Simulation summary

Calculations on CeS<sub>6</sub>Tl<sub>3</sub>Y<sub>2</sub> (C2/m, no. 12) with r2SCAN+rVV10 yield a net spin moment of 0.1 μ_B/atom.
With r2SCAN+U, we obtain for CK<sub>2</sub>NiO<sub>7</sub>P (P2<sub>1</sub>/m, no. 11) a net spin moment of 0.0 μ_B/atom.
Calculations on Fe<sub>8</sub>Nb<sub>3</sub>Sc (R3m, no. 160) with r²SCAN yield a net spin moment of 1.3 μ_B/atom.
Calculations on GaMgTiZn (Pmmm, no. 47) with r²SCAN yield a net spin moment of 0.0 μ_B/atom.
With r2SCAN+U+rVV10, we obtain for MnF2·2H2O (C2/m) a net spin moment of 0.0 μ_B/atom.
With r²SCAN, we obtain for ordered Cr<sub>2</sub>Ga<sub>0.5</sub>Al<sub>0.5</sub> (Cmmm, no. 65) a net spin moment of 0.0 μ_B/atom.
With r²SCAN, we obtain for Ni<sub>5</sub>Te<sub>4</sub> (I4/m, no. 87) a net spin moment of 0.0 μ_B/atom.
Calculations on CaGaGeY (Amm2, no. 38) with r²SCAN yield a net spin moment of 0.1 μ_B/atom.